Simulation summary

formula; method; remark; log10 of the rate per molecule in s⁻¹ under 100 Pa of the co-reactant (200 °C); log10 of the rate per molecule in s⁻¹ under 100 Pa of the co-reactant (300 °C); log10 of the rate per molecule in s⁻¹ under 100 Pa of the co-reactant (400 °C)
the gas-phase reaction WO2Cl2 + H2O → WO2Cl(OH) + HCl; transition-state theory on CCSD(T)//PBE0-D3(BJ); "not checked against measurements; the barrier from the reactants' complex may be much higher"; -2.3; -1.4; -0.7
the gas-phase reaction AsCl3 + H2O → AsCl2(OH) + HCl; transition-state theory on r²SCAN-D4//PBE0-D3(BJ); "not checked against measurements; the barrier from the reactants' complex may be much higher"; -2.9; -2.0; -1.3
the gas-phase reaction V(OiPr)4 + NH3 → V(NH2)(OiPr)3 + iPrOH; transition-state theory on ωB97M(2)//PBE0-D3(BJ); "not checked against measurements; the barrier from the reactants' complex may be much higher"; -6.1; -4.7; -3.7
gas-phase reaction P(OMe)3 + NH3 → P(NH2)(OMe)2 + MeOH; transition-state theory on CCSD(T)//PBE0-D3(BJ); "not checked against measurements; the barrier from the reactants' complex may be much higher"; -20.6; -16.7; -13.9